Simulation summary

According to ωB97M-V//ωB97X-D3(BJ), gaseous Co(MeCp)(C4H6)⁻ (doublet, rearranged, anion of: (butadiene)(methylcyclopentadienyl)cobalt) (remark: a ground state's spin is unsure) has an electronic energy of the quartet relative to the doublet of 0.11 eV.

At the HSE06-D3(BJ)//r2SCAN+rVV10 level, the reaction PH2C(CH3)3(g) → PH2* + C(CH3)3* (dissociative adsorption) at two neighbouring rebonded atoms at a step's foot (bare Si and bare Si) on otherwise H-passivated Si(001)-2×1 surface with rebonded SB steps (4.73 nm² simulation cell) (remark: not checked against measurements) shows an adsorption energy before reaction (negative if bound) of -1.86 eV and a reaction energy (from the separated reactants to the product) of -3.03 eV.

According to transition-state theory on RPBE with r2SCAN+rVV10's prefactor, Zr adatom at a close-packed Ir(100) step (remark: the same calculation in r2SCAN+rVV10 missed its lab check on barriers) has a rate per path of hopping along the step's foot (25 °C) of 48 s⁻¹, a rate per path of hopping along the step's foot (100 °C) of 7400 s⁻¹, a rate per path of hopping along the step's foot (250 °C) of 2.3e+06 s⁻¹ and a rate per path of hopping along the step's foot (400 °C) of 5.6e+07 s⁻¹.

According to r2SCAN, an In atom (bonded to 5 O; 3.90 Å from the defect) at an O vacancy holding one H (charge +1; as H on metal; the missing O was bonded to 1 In and 3 Zn; nearest metals Zn at 2.0 Å, Zn at 2.2 Å, In at 2.6 Å, Zn at 2.7 Å and Zn at 3.2 Å) in amorphous In-Zn-O with In:Zn = 1:5 (remark: not checked against measurements; a learned potential made the glass; without the cell's charged background, about 0.2 eV higher per unit of positive charge; with the core hole its sign may differ) has an initial-state In 1s binding-energy shift (relative to its element's mean in the defect-free film) of 0.55 eV and an initial-state In 1s binding-energy shift (relative to the same atom without the defect) of 0.04 eV.